## MgPdF6 (space group Pn-3)
DFT-LDA results
incompressibility: 52 GPa

## AlSi8As (space group R3m), temperature: 300, grain: 20
r2SCAN+rVV10 results
phonon thermal conductivity along the c axis at 300 K from r2SCAN Boltzmann transport calculations: 33.12 W m⁻¹ K⁻¹